Computed values

Compound  Space group  Case  Method  Remark  Result
hexagonal Ru  P63/mmc, hexagonal  complex of two silicon atoms replacing two ruthenium atoms, supercell of 96 sites, pair distance 4.69 Å, ideal sites 4.69 Å apart, 2 shared host neighbours  DFT (r2SCAN)  this method missed its lab check on indium's pairs in Cu and Ag; the interaction reaches far, so further shells and periodic images may matter  binding energy (positive for attraction) 0.050 eV
α-Al2O3  -  interstitial Fe atom, total magnetic moment 1 μB for q = +3 and 0 μB for q = +2  hybrid DFT (HSE06)  the spin is unsure; such values missed their lab check  emission bandwidth at 0 K for electron capture by a center of charge +3 0.75 eV
amorphous ternary oxide containing indium and gallium in a mole ratio of 1 to 1  -  O atom (of a hydroxyl; neighbours Ga at 1.92 Å (which has 4 O), In at 2.15 Å (4 O); H at 0.987 Å; 0.99 Å from the defect) at an O vacancy holding two H (charge +2; as one H on metal and a hydroxyl; the missing O was bonded to 3 In and 1 Ga; nearest metals In at 2.0 Å, In at 2.2 Å, Ga at 2.4 Å, In at 2.8 Å and In at 3.8 Å)  HSE06 on r2SCAN geometries  such values missed their lab check; a learned potential made the glass  nuclear quadrupole coupling constant C_Q of ¹⁷O 7.53 MHz; asymmetry parameter η of the electric field gradient tensor 0.29
I-doped CdTe (F-43m, 9.0×10²⁰ cm⁻³, 6.25% of Te sites substituted)  -  neutral dopants in a periodic supercell, undoped r2SCAN+rVV10 lattice parameters  DFT (r2SCAN)  not checked against measurements  Δ_SOC(E_F − E_C) for the undoped host with rigid bands at the same electron concentration n -0.003 eV